Task: estimate the PET-OMat-S (machine-learned potential) result for Mg4SnSe2Te3 (space group R3m) ((0001) in-plane biaxial strain of +2%).
Answer: volume 26.2 Å³ per atom

Task: estimate the SG4 result for LaPdCuGa (space group R3m).
Answer: volume 19.7 Å³ per atom